First-principles data

Compound  Space group  Case  Method  Density of states within about 0.4 eV of the Fermi level [states/eV per atom]
trigonal Ti-Hf-Mn compound TiHfMn4  P-3m1, no. 164  -  r2SCAN  1.191
monoclinic AgGe2Te3  C2/m, no. 12  C2/m order  mBEEF  0.400